VCoB₄ (No. 191) | r²SCAN | E_form: -0.38 eV per atom
CaMgTe2 (R-3m) | diffusion Monte Carlo on cohesion (with LDA's fixed nodes) | DMC cohesive energy: 3.56 eV per atom